DFT results

rev-vdW-DF2//r²SCAN+rVV10 predicts that HfI4 adsorbed on a full inhibitor layer of butylphosphonic acid (bound by BuPO3H2 → PC4H10O3* + ½ H2; 5.4 per nm²) on bare (111) face of copper (1.48 nm² cell) (remark: not checked against measurements) has an energy change on adsorption of the intact molecule (negative if bound) of -0.34 eV.
rev-vdW-DF2//r²SCAN+rVV10 predicts that HfCl4 adsorbed on a full inhibitor layer of CF3C2H4SH (bound by CF3C2H4SH → C3H4SF3* + ½ H2; 6.1 per nm²) on bare (110) face of tungsten (1.48 nm² cell) (remark: not checked against measurements) has an energy change on adsorption of the intact molecule (negative if bound) of -0.26 eV.
rev-vdW-DF2//r²SCAN+rVV10 gives bis(acetylacetonato)dicarbonylruthenium adsorbed on TiN(111) surface with a full O monolayer at bulk-continuation N sites, one in three O present as O-H (1.62 nm² cell) (remark: not checked against measurements) an energy change on adsorption of the intact molecule (negative if bound) of -0.85 eV.
r²SCAN+rVV10 predicts that tetrakis(dimethylamido)hafnium adsorbed on a full inhibitor layer of 1,2-ethanedithiol (bound by ethanedithiol → C2H5S2* + ½ H2; 3.2 per nm²), less one molecule per cell, on bare (0001) face of ruthenium (1.57 nm² cell) (remark: not checked against measurements) has an energy change on adsorption of the intact molecule (negative if bound) of -1.14 eV.
r²SCAN+rVV10 predicts that H2 adsorbed on amorphous MoO3 with 4.1 OH per nm² (a model of molybdenum's native oxide), carrying the product of O-H* + MoO2(acac)2 → O-MoO2(acac)* + Hacac (1.46 nm² cell) (remark: not checked against measurements; one patch of a glass that a learned potential made; the precursor's own reaction is doubtful) has an energy change on adsorption of the intact molecule (negative if bound) of -0.08 eV.
ωB97M-V//r²SCAN+rVV10 predicts that (cyclopentadienyl)trimethoxohafnium adsorbed on a full inhibitor layer of acetic acid (bound by AcOH + OH* → C2H3O2* + H2O; 6.7 per nm²), less one molecule per cell, on amorphous HfO2 with 6.7 OH per 100 Å² of surface (1.19 nm² cell) (remark: not checked against measurements; includes a rearrangement of the surface; one patch of a glass that a learned potential made) has an energy change on adsorption of the intact molecule (negative if bound) of -1.07 eV.
rev-vdW-DF2//r²SCAN+rVV10 predicts that Mo(CO)6 adsorbed on a full inhibitor layer of 1,2,4-triazole (bound by triazole → C2H3N3*; 2.6 per nm²), less one molecule per cell, on bare (110) face of molybdenum (1.54 nm² cell) (remark: not checked against measurements; the adsorbed molecule has taken so much charge that it has all but reacted) has an energy change on adsorption of the intact molecule (negative if bound) of -3.72 eV.
r²SCAN+rVV10 predicts that tricarbonyl(trimethylenemethane)ruthenium adsorbed on a full inhibitor layer of (dimethylamino)dimethyl(octyl)silane (bound by SiMe2(nOct)(NMe2) + H* → SiC10H23* + C2H7N; 2.8 per nm²) on amorphous SiO2 with 4.1 OH per nm² (1.45 nm² cell) (remark: not checked against measurements; one patch of a glass that a learned potential made; the slab has a lower form) has an energy change on adsorption of the intact molecule (negative if bound) of -0.75 eV.